According to harmonic transition-state theory on RPBE//rev-vdW-DF2, the reaction Al(CH3)2* + MoBr4* → Al(CH3)2Br* + MoBr3* on Mo(110) (remark: only an estimate, as no saddle converged; a reactant or product has no intact minimum) has a log10 of the forward rate constant in s⁻¹ at 200 °C, per site at unit coverages of 1.3, a log10 of the forward rate constant in s⁻¹ at 300 °C, per site at unit coverages of 3.1 and a log10 of the forward rate constant in s⁻¹ at 400 °C, per site at unit coverages of 4.4. According to r2SCAN, an extra Sn atom in hydrogenated amorphous silicon nitride (SiN:H) with 20% H (charge +2, Fermi level at mid-gap, mean over cells' lowest sites) (remark: not checked against measurements; the glass is a bond-switching model; the guest binds to a flaw of the glass in some cells) has a formation energy with μ_Sn = E(bulk Sn) of 2.85 eV and a solution energy relative to a free tin atom of -0.28 eV. According to r2SCAN with half a core hole, an O atom (neighbours In at 2.09 Å (which has 5 O), In at 2.21 Å (6 O), In at 2.22 Å (6 O), In at 2.45 Å (6 O)) in a-InGaZnO₄ at a low density of 5.53 g/cm³ (pristine, quenched model 2, 1 eV broadening, energies calibrated against the measured ZnO peak) (remark: such values missed their lab check; a learned potential made the glass) has a leading-edge position of the O K-edge XAS at σ_abs = 0.25 Mb of 530.98 eV, a centroid energy of the O K-edge absorption spectrum between 528 and 548 eV of 538.23 eV, an O K-edge XANES peak energy (peak 1 of 2) of 532.8 eV and an energy of the 2nd of 2 peaks in the O K-edge XANES of 538.2 eV. According to HSE06 on r2SCAN+rVV10 geometries, an unsupported (001) nanosheet comprising 6 cationic layers of t-Hf₀.₅Zr₀.₅O₂ (P42/nmc) (indexing cell 3.6 × 3.6 × 5.2 Å, alternate-plane Hf/Zr order, substitution per face: 2 NH for O per 26 Å²) (remark: this method missed its lab check; it may have no barrier to the lower form; sensitive to the arrangement of H; only metastable; the k-mesh can miss a band edge) has an IP (bulk VBM, average of both sides) of 7.10 eV. According to r2SCAN, oxygen vacancy in amorphous Ga–Zn–O (Ga:Zn = 5:1) (sample #4, 174 atoms) (remark: a learned potential made the glass; not checked against measurements; the RPA puts such levels lower in energy) has an energy separation EC − ET for the +2/0 transition between the lowest-energy sites of the two charge states of 0.43 eV. According to HSE06 on r2SCAN geometries, an O atom (bonded to 1 In and 3 Ga; 3.75 Å from the defect) at an O vacancy (charge +2; the missing O was bonded to 1 In and 2 Ga; nearest metals Ga at 2.1 Å, In at 2.1 Å, Ga at 2.2 Å, Ga at 2.6 Å and Ga at 3.4 Å) in amorphous In-Ga oxide (In:Ga = 1:2) (remark: such values missed their lab check; a learned potential made the glass; includes a lasting rearrangement of the glass) has a ¹⁷O C_Q of -2.42 MHz. According to PBEsol (partly with r2SCAN force constants) + T-matrix and Boltzmann transport, Cl_C in carbon (C) (Fd3̄m) (net charge: +2, unpaired electrons: 1, free-carrier scattering omitted) (remark: the same calculation in r2SCAN missed its lab check on dopants that give free carriers; leaves out scattering by the defect's spin or reorientation; from a small supercell, whose images affect the defect strongly; the force constants are rough) has a defect concentration nd that lowers κL by 10% at 300 K of 1e+18 per cm³ and a defect concentration nd that lowers κL by 50% at 300 K of 1.4e+19 per cm³. At the r2SCAN level, δ-Ni₂Al₃ (crystal structure from r2SCAN) shows a G/A (ballistic) across (0001) of 0.416 ×10¹⁵ S/m², a G/A (ballistic) across (101̄0) of 0.568 ×10¹⁵ S/m², a G/A (ballistic) across (112̄0) of 0.563 ×10¹⁵ S/m² and a G/A (ballistic) across (101̄1) of 0.536 ×10¹⁵ S/m². According to r2SCAN+rVV10, the VN(001)/wz-AlN(0001)/VN(001) stack in short circuit (tFE = 8 cation layers, B1-VN strained to the FE lattice, abrupt monodomain model, layer 1 at the interface P points away from) (remark: not checked against measurements; the electrode is strained by up to 7.3%; an electrode reconstructed) has an out-of-plane polar cation–anion displacement in cation layer 1 of 0.59 angstrom, an out-of-plane polar cation–anion displacement in cation layer 2 of 0.59 angstrom, an out-of-plane polar cation–anion displacement in cation layer 3 of 0.59 angstrom, an out-of-plane polar cation–anion displacement in cation layer 4 of 0.59 angstrom, an out-of-plane polar cation–anion displacement in cation layer 5 of 0.59 angstrom and an out-of-plane polar cation–anion displacement in cation layer 6 of 0.59 angstrom. According to r2SCAN, N_O-Va_O in baddeleyite (zirconia) (q = -1, 4-fold coordinated O site, host O–Zr bond lengths 2.15–2.27 Å) (remark: such values missed their lab check, which had only other elements) has a defect-induced change in the 3d binding energy of one zirconium atom 1.7 Å from the center of the defect (initial-state model, relative to the perfect crystal) of -0.77 eV, a defect-induced change in the 3d binding energy of one zirconium atom 1.8 Å from the center of the defect (initial-state model, relative to the perfect crystal) of -0.97 eV, an initial-state Zr 3d BE shift vs. pristine bulk (one atom at 2.9 Å from the defect center, lower-valued of 2 distinct environments there) of -0.60 eV, a Zr 3d BE shift vs. defect-free bulk in the initial-state approximation (single atom 2.9 Å from the defect centre, higher-valued of 2 environments at this distance) of -0.48 eV and a Zr 3d ΔBE (initial state, defective minus perfect crystal, 2-atom average at 3.3 Å from the defect center) of -0.32 eV. According to transition-state theory on optB88-vdW//r2SCAN+rVV10, the reaction O-H* + WCl5 → O-WCl4* + HCl at a full inhibitor layer of (dimethylamino)trimethylsilane (bound by SiMe3(NMe2) + H* → SiC3H9* + C2H7N; 2.7 per nm²) on non-crystalline Al₂O₃ with 7.2 surface OH groups per square nanometer (A = 1.11 nm², P = 10 Pa) (remark: not checked against measurements; from a constrained structure, not a true saddle; one patch of a glass that a learned potential made; the slab has a lower form; with estimated vibrations) has a log10 of the site-normalised net rate (s⁻¹) at 250 °C, parallel reactions not considered of -7.1, a log10 of the site-normalised net rate (s⁻¹) at 400 °C, parallel reactions not considered of -5.6 and a log10 of the site-normalised net rate (s⁻¹) at 550 °C, parallel reactions not considered of -4.6. According to HSE06 on r2SCAN geometries, interstitial Ni at the Si core of the basal 30° Shockley partial in SiC (P63mc) (4H polytype, Burgers vector 1/3⟨1-100⟩, line along ⟨11-20⟩, glide plane (0001), core structure: glide set, with its core atoms paired along the line, one defect per 12.3 Å of line) (remark: the same calculation in r2SCAN missed its lab check in Si) has a dislocation binding energy for a Fermi level 0.72 eV above the valence band maximum, positive if attractive of 2.21 eV and a dislocation binding energy for a Fermi level 2.96 eV above the valence band maximum, positive if attractive of 1.17 eV.